Computed values

orthorhombic BeSiP2 [Amm2]
functional: HSE06
calculated minimum vertical band gap: 0.944 eV

orthorhombic Al2S3 [Imm2]
functional: WC
calculated minimum vertical band gap: 1.969 eV
measured: Al2S3 (α, P61): band gap = 4.1 eV (300 K)